Crystal & Case & Theory & Remark & Strain energy relative to the stress-free cell [meV per formula unit] & Mean in-plane stress (positive if tensile) [GPa] \\
\hline
anatase TiO2 & (100) film at +3% biaxial strain, space group Imma & DFT-PBEsol & not checked against measurements & 49.4 & 7.3 \\
SrZrO3 perovskite & film orientation (001), biaxial strain 0%, space group Pnma (No. 62) & r2SCAN+rVV10 & not checked against measurements & 0.2 & 0.1 \\
anatase TiO2 with 1 Sn for Ti in 8 formula units & (101) film at +2% biaxial strain, space group Cm & DFT-PBEsol & not checked against measurements & 23.3 & 5.2 \\
perovskite SrTiO3 with 1 Ti replaced by Zr in a supercell of 4 formula units & pseudomorphic (001) layer, equibiaxial strain +2%, crystal symmetry P1 & DFT-PBEsol & not checked against measurements; for one orientation of the dopants & 43.3 & 4.3 \\